Computed values

ordered Mg0.125Zn0.875Se (space group F-43m, cubic), Cu at the Zn position, an ordered alloy, on the 4b site with 4 Se neighbours at a mean 2.47 Å
functional: r2SCAN
distance from the Cu atom to its nearest neighbour, Se (charge 0): 2.44 Å
displacement of the Cu atom from the lattice site (charge 0): 0.03 Å